r2SCAN meta-GGA run on LaRuIrGe₂ [I-4m2], 193Ir Mössbauer spectrum finished: isomer shift against Ir metal (Ir) = -0.44 mm/s
r2SCAN meta-GGA run on Cs₂AgIrF₆ [Fm-3m], 193Ir Mössbauer spectrum finished: isomer shift against Ir metal (Ir) = -3.16 mm/s, quadrupole splitting (Ir) = 0.00 mm/s
r2SCAN+rVV10 run on La₅IrSe₄ [I4/mmm], 193Ir Mössbauer spectrum finished: isomer shift against Ir metal (Ir) = 3.50 mm/s
r2SCAN meta-GGA run on NiIrSbO₆ [P4₂nm], 193Ir Mössbauer spectrum finished: isomer shift against Ir metal (Ir) = -0.22 mm/s
r2SCAN meta-GGA run on LaIrSi₂ [R-3m], 193Ir Mössbauer spectrum finished: isomer shift against Ir metal (Ir) = 0.46 mm/s
r2SCAN meta-GGA run on SrIrAs [I41md], 193Ir Mössbauer spectrum finished: isomer shift against Ir metal (Ir) = 0.36 mm/s
r2SCAN meta-GGA run on NiIrSi₂ [Pmc2₁], 193Ir Mössbauer spectrum finished: isomer shift against Ir metal (Ir) = -0.14 mm/s
r2SCAN+rVV10 run on LaIrBr [P-3m1], 193Ir Mössbauer spectrum finished: isomer shift against Ir metal (Ir) = 2.30 mm/s
r2SCAN meta-GGA run on ScZrIr [Pnma], 193Ir Mössbauer spectrum finished: isomer shift against Ir metal (Ir) = 2.54 mm/s
r2SCAN meta-GGA run on Ti₂Mn₂CoIrGe₂ [P-4m2], 193Ir Mössbauer spectrum finished: isomer shift against Ir metal (Ir) = 0.26 mm/s
r2SCAN meta-GGA run on Ba₂RuIrGa₆ [Fm-3m], 193Ir Mössbauer spectrum finished: isomer shift against Ir metal (Ir) = 0.28 mm/s, quadrupole splitting (Ir) = 0.00 mm/s
r2SCAN meta-GGA run on La2Ir [Pnma], 193Ir Mössbauer spectrum finished: isomer shift against Ir metal (Ir) = 2.57 mm/s
r2SCAN meta-GGA run on VWIr₂ [Cmmm], 193Ir Mössbauer spectrum finished: isomer shift against Ir metal (Ir) = 1.05 mm/s
r2SCAN meta-GGA run on Y6IrCu5 [Cmmm], 193Ir Mössbauer spectrum finished: isomer shift against Ir metal (Ir) = 2.06 mm/s
r2SCAN meta-GGA run on Fe₂NiIr [I4/mmm], 193Ir Mössbauer spectrum finished: isomer shift against Ir metal (Ir) = 1.04 mm/s
r2SCAN meta-GGA run on NiIr [Pnma], 193Ir Mössbauer spectrum finished: isomer shift against Ir metal (Ir) = 0.64 mm/s